Computed values

Task: estimate the MACE-MPA-0 (machine-learned potential) result for rutile molybdenum(IV) oxide (-3% uniaxial deformation along [110], cell otherwise fixed).
Answer: ΔE vs. the undeformed cell 14.40 meV atom⁻¹ and axial stress under uniaxial loading (tensile positive) -13.20 GPa

Q: What does GFN1-xTB (tight binding) give for trigonal ordered Sn0.25Si0.25Ge0.5 [P3m1] (+1% biaxial strain parallel to (0001))?
A: The ΔE vs. the undeformed cell is 1.898 meV atom⁻¹ and the average in-plane normal stress (+ tensile, − compressive) is 1.190 GPa.

Task: estimate the rigid-ion Morse (force field) result for cubic BaTiO3 [Pm-3m] (-1.2% biaxial strain in the (111) plane).
Answer: ΔE vs. the undeformed cell 4.503 meV atom⁻¹ and average in-plane normal stress (+ tensile, − compressive) -4.795 GPa

Task: estimate the GGA-PBE result for 4H-zinc(II) sulfide (+3.6% biaxial strain parallel to (0001)).
Answer: ΔE vs. the undeformed cell 21.39 meV atom⁻¹ and average in-plane normal stress (+ tensile, − compressive) 4.617 GPa

Q: What does PET-OMAD-S (machine-learned potential) give for zinc-blende germanium carbide [F-43m] (-2.25% biaxial strain parallel to (110))?
A: The ΔE vs. the undeformed cell is 16.89 meV atom⁻¹ and the average in-plane normal stress (+ tensile, − compressive) is -10.50 GPa.

Task: estimate the PET-MAD-S 1.6 (machine-learned potential) result for tetragonal K1 La1 O6 Zr2 [I-42m] (-0.8% biaxial strain parallel to (001)).
Answer: ΔE vs. the undeformed cell 1.585 meV atom⁻¹ and average in-plane normal stress (+ tensile, − compressive) -2.317 GPa

Q: What does GGA-PBEsol give for K2AgVSe4 [Fddd] (-3% biaxial strain in the (001) plane)?
A: The ΔE vs. the undeformed cell is 9.274 meV atom⁻¹ and the average in-plane normal stress (+ tensile, − compressive) is -1.860 GPa.

Task: estimate the GGA-PBEsol result for zinc-blende indium(III) arsenide [F-43m] (-4.5% biaxial strain parallel to (001)).
Answer: ΔE vs. the undeformed cell 28.90 meV atom⁻¹ and average in-plane normal stress (+ tensile, − compressive) -3.821 GPa